Calculated properties

crystal	method	remark	result
gas-phase reaction Cr(CO)5(NMe3) → Cr(CO)5 + NMe3	a collision-limit estimate on ωB97M-V//PBE0-D3(BJ)	not checked against measurements	upper limit of log10 k∞ (k∞ in s⁻¹) at 200 °C 5.1; upper limit of log10 k∞ (k∞ in s⁻¹) at 300 °C 7.4; upper limit of log10 k∞ (k∞ in s⁻¹) at 400 °C 9.0
gas-phase reaction [ZnMe(OH)]2 → 2 ZnMe(OH)	a collision-limit estimate on ωB97M-V//PBE0-D3(BJ)	not checked against measurements	upper limit of log10 k∞ (k∞ in s⁻¹) at 200 °C 2.8